crystal & space group & system & theory & electron affinity [eV] \\
\hline
LiTa3O8 & P21/c & (101) surface, ending in 8 O over LiTa3, from the bulk band edges & r²SCAN & 4.96 \\
(100) tetragonal strontium stannate surface & I4/mcm, no. 140 & O termination above SrSnO, from the bulk band edges & r²SCAN & 4.31 \\
(001) Al$_2$AsP surface & P$\bar{4}$m2, no. 115 & a half-occupied layer of Al termination above P, from the bulk band edges & HSE06 & 3.96 \\
(11$\bar{1}$) AlCuTeSe surface & Cc, no. 9 & Cu termination above Se and Cu, from the bulk band edges & r²SCAN & 3.53 \\